Compound  Symmetry  Functional  Remark  Mixing energy relative to Ge3NO4F3 and Ge3AsO4F3 in the R3 structure [meV per atom]
Ge6AsNO8F6  No. 146  LDA  doubtful: it includes the strain energy of another functional's geometry  -12.45